First-principles data

PET-MAD-S 1.6 (machine-learned potential) predicts that Li2Zn3 (space group P-3m1, No. 164) has a lowest optical phonon at the zone centre (negative if imaginary) of 22.40 cm⁻¹. r2SCAN predicts that Mn2C (space group I4/mcm, No. 140) (in the Mn2B lattice) has a lowest optical phonon at the zone centre (negative if imaginary) of -326.2 cm⁻¹. r2SCAN predicts that CuNiGe3O8 (space group Cm, No. 8) ((100)-plane biaxial strain: -1.5%) has a lowest optical phonon at the zone centre (negative if imaginary) of 159.8 cm⁻¹. rVV10 gives PGaO2S (space group P4mm) a lowest optical phonon at the zone centre (negative if imaginary) of -389.2 cm⁻¹.